Crystal, Space group, Case, Method, Remark, Intrinsic resistivity at 300 K [μΩ cm]
Ba2In3Sn, Cm, -, DFT (PBEsol), doubtful: this method may have relaxed the cell to another structure than the given one, 122
SrCu2SiAs, I4mm, using the SrPd2SiAs cell parameters, DFT (r2SCAN), -, 28
Pd6Ge2Si, P-6, -, DFT (PBEsol), -, 22
LuTiSi, P4/nmm, using the LuTiGe cell parameters, DFT (PBEsol), -, 50